When the (11-20) surface of Mg2AsI (R3m) (4.4 Å film) is calculated with GLLB-SC, the computed direct band gap is 4.380 eV.

We ran GGA-PBE on neutral aluminum on the hafnium site (Al_Hf) in Al₃Hf (C2/m) (32-atom cell, Hf-rich) (remark: doubtful: it includes the strain energy of another functional's geometry) and found that its energy of formation is 2.93 eV.

We ran GGA-PBEsol on ordered Sn₀.₂₅Ge₀.₇₅ (P3m1) and found that its average DOS within approximately ±0.2 eV of the Fermi level is 0.090 states/eV per atom.

In the lab, Ag (Fm-3m) shows a mean surface energy of 1.12 J/m² (solid at melting point). When a (0001) slab of 4H-Ag (16.9 Å film) is calculated with SCC-DFTB (tight binding), the surface energy σ is 1.06 J m-2.

We ran PBE0 on a neutral sulfur-site vacancy (V_S) (next to 4 Zn) in Zn₂MgS₃ (P3m1) (24-atom cell) and found that its computed max. energy gap near EF is 3.052 eV and its computed ε(lowest unoccupied) − ε(highest occupied) is 3.052 eV.

We ran LDA on a neutral titanium interstitial (Tiᵢ) in 1T-TiS₂ (under +3% of biaxial strain in the (0001) plane, 27-atom cell, S-rich) (remark: doubtful: it includes the strain energy of another functional's geometry) and found that its energy of formation is 0.89 eV.

We ran LDA on Cu2ClBr (Pmc21) and found that its computed direct band gap is 0.406 eV.

When Ni₂RhMgC (P4/mmm) is calculated with GGA-PBEsol, the average DOS within approximately ±0.4 eV of the Fermi level is 0.556 states/eV per atom and the maximum zone-centre phonon frequency ω_max of the modelled cell is 785.2 cm-1.

We ran LDA on Hf₄C₃N (Pm-3m) and found that its cell length a is 4.551 angstrom.

When arsenic incorporated on the sulfur sublattice (As_S) (3-fold site) in a sheet of ordered Bi₂S₁.₅Te₁.₅ (1 in 6) is calculated with SevenNet-0 (machine-learned potential), the substitutional energy is 0.83 eV.

We ran LDA on Ag3Sn (P-6m2) and found that its cell length a is 3.005 angstrom and its cell parameter along the c axis is 9.237 angstrom.

We ran HSE on a 2D sheet of CdCl2-type CdBr₂ (1 layer) and found that its CBM depth below vacuum is 3.52 eV.

When a (110) slab of CdAg₂Li (P4/mmm) (9.1 Å film) is calculated with GGA-PBEsol, the surface energy σ is 0.77 J m-2.

We ran GGA-PBEsol on the (001) surface of CaI2 (Pnnm) (11.4 Å film) and found that its CBM depth below vacuum is 2.51 eV.

When a 2D sheet of ZrHf₂Se₄STe is calculated with LDA, the ionization potential (IP) is 5.32 eV.

When a (010) slab of Ti₂CN (Cmmm) (10.6 Å film) is calculated with GGA-PBEsol, the surface energy σ is 1.66 J m-2.

Experiment gives bulk PbCO3 (Pnma) a band gap of 4.4 eV. We ran GGA-PBE on a (010) slab of aragonite-type PbCO₃ (7.9 Å film) and found that its computed electronic band gap is 3.56 eV.

When lead incorporated on the indium sublattice (Pb_In) in InTe (P6₃/mmc) (1 in 16) is calculated with LDA (remark: doubtful: it includes the strain energy of another functional's geometry), the substitutional energy is 0.92 eV.

When bulk CsI (Pm-3m) is measured, the band gap is 6.2 eV. We ran LDA on a (001) slab of rock salt CsI (15.3 Å film) and found that its computed electronic band gap is 4.06 eV.

We ran LAK on a sheet of WMo2S3Se3 (Cm) (1 layer) (remark: doubtful) and found that its CBM depth below vacuum is 3.84 eV.

We ran GGA-PBE on ordered CdTe₀.₇₅S₀.₂₅ (P-43m) (remark: doubtful: it includes the strain energy of another functional's geometry) and found that its mixing enthalpy with respect to F-43m CdS and F-43m CdTe is 26.94 meV atom⁻¹.

When a (010) slab of ordered PbS₀.₆Se₀.₄ (Immm) (9.2 Å film) is calculated with r²SCAN, the surface energy σ is 0.28 J m-2.

When a (10-10) slab of Zr₂HfCN₂ (P-3m1) (8.4 Å film) is calculated with GGA-PBE, the average DOS within approximately ±0.2 eV of the Fermi level is 0.343 states/eV per atom.

When O substituting for B in CrB (Cmcm) (1 in 12) is calculated with GGA-PBEsol, the cell length a is 2.879 angstrom, the lattice constant b is 7.955 angstrom, the cell parameter along the c axis is 2.880 angstrom, the ⟨d⟩ from the doped site to its 2 NNs is 1.871 angstrom and the per-atom volume change ΔV/V0 is 1.296 %.

We ran MACE-MPA-0 (machine-learned potential) on the (100) surface of MnP-type WP (Pnma) (8.5 Å film) and found that its surface energy σ is 2.36 J m-2.

We ran GGA-PBEsol on neutral lithium in an interstitial position (Liᵢ) in Sc₅YN₆ (P-3m1) (36-atom cell) and found that its average DOS within approximately ±0.4 eV of the Fermi level is 0.068 states/eV per atom.

We ran r²SCAN on a (100) slab of D022 Pd₃Nb (I4/mmm) (3.9 Å film) and found that its electron work function is 4.88 eV.

We ran LDA on a (110) slab of Ga₂NbTi (Pmmm) (9.1 Å film) and found that its surface energy σ is 1.83 J m-2.

When a neutral silicon-site vacancy (V_Si) (next to 2 C) in Si₂CGe (Pmm2) (32-atom cell, from the pure elements) is calculated with PET-OMat-S (machine-learned potential), the energy of formation is 1.62 eV.

We ran MACE-MPA-0 (machine-learned potential) on HfScGaAl (Imma) and found that its Debye temperature from elastic wave velocities is 353.4 K.

When a (10-10) slab of 1T-PdTe₂ (17.7 Å film) is calculated with GGA-PBE, the surface energy σ is 0.38 J m-2.

We ran GGA-PBE on a (11-20) slab of BiAgAsI (P3m1) (8.5 Å film) and found that its ionization potential (IP) is 5.17 eV.